First-principles data

Hf2Zr2Se3S5, sheet / hybrid DFT (HSE06) (remark: doubtful: it includes the strain energy of another functional's geometry) / E<sub>mix</sub> (reference: HfZrSe<sub>4</sub> and HfZrS<sub>4</sub> sheets of the same type) 1.855 meV/atom
HfZrSeS<sub>3</sub>, 2D form / hybrid DFT (HSE06) (remark: doubtful: it includes the strain energy of another functional's geometry) / E<sub>mix</sub> (reference: HfZrSe<sub>4</sub> and HfZrS<sub>4</sub> sheets of the same type) 1.815 meV/atom